formula  symmetry  method  bulk modulus [GPa]
orthorhombic Au2Se3  Fdd2  PBE  35
orthorhombic N2NbTa  Pmm2  LDA  367